{"compound": "ordered Mg0.5Cd0.5SnP2", "space_group": "I-4", "system": "(114) facet", "method": "DFT-r2SCAN", "surface energy [J/m²]": 0.8}
{"compound": "Mg5CdS6", "space_group": "P31m", "method": "DFT-HSE06", "computed band gap [eV]": 4.1}
{"compound": "Sc6InS3", "space_group": "P2_1/m", "method": "DFT-r2SCAN", "volume [Å³ per atom]": 21}
{"compound": "MgZr(BO3)2", "space_group": "R-3", "method": "DFT-HSE06", "computed least direct gap [eV]": 6.17}
{"compound": "Cr2TiTe4", "space_group": "C2/m", "system": "(30-1) surface", "method": "DFT-r2SCAN", "surface energy [J/m²]": 0.4}
{"compound": "NbVB3", "space_group": "Cmcm", "system": "(170) surface", "method": "DFT-r2SCAN", "work function [eV]": 4.5}
{"compound": "LiGdCu6O8", "space_group": "P2/m", "method": "r²SCAN+U", "formation energy [eV per atom]": -1.4}
{"compound": "cubic Zn2Ti3O8", "system": "(110) facet", "method": "DFT-r2SCAN", "ionization energy [eV]": 7.9}
{"compound": "LaBO3", "space_group": "R-3c", "method": "DFT-r2SCAN", "computed least direct gap [eV]": 5.10}
{"compound": "La4Ti3O12", "space_group": "R-3", "method": "DFT-HSE06", "magnetic moment [μB per atom]": 0.0}
{"compound": "Lu2ZnSe4", "space_group": "Fd-3m", "method": "DFT-r2SCAN", "bulk modulus [GPa]": 64}
{"compound": "FeCo4Ga", "space_group": "P3m1", "system": "(01-12) facet", "method": "DFT-r2SCAN", "surface energy [J/m²]": 2.1}